r2SCAN shifted to the HSE06 gap gives Ba2FeScAsO3 [No. 129] an index of refraction at 589 nm for light polarized perpendicular to the c-axis of 3.42 and a n (E ∥ c, λ = 589 nm) of 2.57.